Computed values

Within r²SCAN+D4, rhombohedral Ce2PH4 (space group R-3m, No. 166) is found to have a volume of 13.2 Å³/atom.
monoclinic HgCd2S3 (space group Cc, No. 9) was studied in r²SCAN, where its net magnetic moment equals 0.00 μB/atom.
Within Boltzmann equation in r²SCAN+U, rhombohedral TiVO3 (space group R3c, No. 161) (remark: without scattering by spins) is found to have a ratio of the best direction's lattice thermal conductivity to the worst's at 300 K by the Boltzmann equation in r2SCAN+U of 1.20, a lattice thermal conductivity in its worst direction at 300 K by the Boltzmann equation in r2SCAN+U of 14.05 W/(m K) and a mean lattice thermal conductivity in r2SCAN+U at 300 K of 14.98 W/(m K).
tetragonal NbZn2Al (space group P4/mmm, No. 123) was studied in isotropic Eliashberg theory in r²SCAN, where its superconducting temperature by isotropic Eliashberg theory in r2SCAN, with any correction for spin-orbit coupling equals 0.0 K.
triclinic CrHf2O6 (space group P-1, No. 2) was studied in r²SCAN+U, where its free path beyond which half of the heat is carried at 300 K by the Boltzmann equation in r2SCAN+U equals 40.5 nm and its share of the heat-carrying phonons' scattering that is by four-phonon collisions at 300 K by the Boltzmann equation in r2SCAN+U equals 2.4 %.
orthorhombic TlDy3Te2 (space group Immm, No. 71) was studied in r²SCAN, where its volume equals 29.3 Å³/atom.
Within phonons at Γ and the response to a field (r²SCAN), orthorhombic sodium monophosphide (space group P212121, No. 19) is found to have a static permittivity, as AMSET was given it of 12.8 and a polar phonon's effective energy of 20 meV.
Within r²SCANh, trigonal barium zincate (space group P3121, No. 152) is found to have an electronic permittivity of 3.68, a lowest optical vibration at Γ of 77 cm⁻¹ and a highest vibration at Γ, with the longitudinal shift of 641 cm⁻¹.
tetragonal AgCuHgSnTe4 (space group I-4, No. 82) was studied in r²SCAN+rVV10, where its bulk modulus equals 48 GPa.
Within r²SCAN+rVV10, ZnSn2Sb3 (space group P-4m2) is found to have a density of 7.12 g/cm³, an energy above competing phases of 263 meV/atom, a cohesive energy of 2.63 eV/atom and a states at Fermi level of 0.49 per eV per atom.
tetragonal Ag2MgSiTe4 (space group I-4, No. 82) (temperature: 600, bands: hse06, carriers: electrons, doping: 19) was studied in AMSET without the carriers' screening of phonons (r²SCAN's bands fitted to HSE06's, with spin-orbit coupling), where its mobility of electrons at 600 K by AMSET equals 80 cm²/(V s), its mobility of electrons at 600 K by AMSET along the second-best axis equals 83 cm²/(V s), its share of polar phonons in the pure crystal's scattering of electrons at 600 K equals 88 %, its rate at which polar phonons scatter electrons in the pure crystal at 600 K equals 60.2 per ps, its mobility with 10¹⁹ electrons per cm³ at 600 K by AMSET equals 54 cm²/(V s) and its conductivity with 10¹⁹ electrons per cm³ at 600 K by AMSET equals 87 S/cm.
Within r²SCAN+rVV10, a (100)-oriented monoclinic La2GeTe4 surface (space group C2/m, No. 12) (remark: may be polar) is found to have a surface energy of 0.46 J/m2.